Calculated properties

According to RPBE, GB diffusion of Si in the Σ5 (210)[001] symmetric tilt GB of fcc Ir (remark: the same calculation in r2SCAN missed its lab check) has an E_segr vs the solute in its ground-state site in bulk Ir (<0 = bound) of -1.21 eV.